Calculated properties

Compound, Space group, System, Functional, Remark, Result
Cu1 Pt2 Zn1, Pmm2, -, PBEsol, -, formation energy -0.28 eV per atom
ordered Ba0.8Ca0.2Te, I4/mmm, -, PBEsol, -, static dielectric constant 16.3
famatinite In0.25Ga0.75As, -, external pressure of 3 GPa, CHGNet 0.3.0 (machine-learned potential), -, lowest optical phonon at the zone centre (negative if imaginary) 37.98 cm⁻¹
O3 Ru1 Sr1, I4/mcm, "ε_[001] = +2%, uniaxial", PBEsol, -, lowest optical phonon at the zone centre (negative if imaginary) -52.48 cm⁻¹
SnSiGe2, P-4m2, -, r2SCAN, -, theoretical band gap 0.28 eV
Ag1 Cu1 Rb2 Se4 Zn2, C2/m, "ε_[100] = -1.6%, uniaxial", HSE06, -, theoretical smallest direct gap 2.804 eV
K5CuO2Te, P4/mmm, -, PBEsol, doubtful, mean electronic relative permittivity 3.459; mean lattice thermal conductivity at 300 K 1.498 W/(m K); lattice thermal conductivity across the c axis at 300 K 1.550 W/(m K); lattice thermal conductivity along the c axis at 300 K 1.395 W/(m K); mean lattice thermal conductivity at 300 K with a single isotope of each element 1.506 W/(m K); long-wavelength refractive index (mean over directions) 1.860
Hf1 Nb4, R-3m, with the lattice vectors of TiNb4, BLYP, -, density of states within about 0.2 eV of the Fermi level 1.481 states/eV per atom